We ran HISS on FeIr7 (space group Fm-3m) (pressure: 15 GPa) (remark: not the ground state) and found that its calculated band gap is 0.0 eV.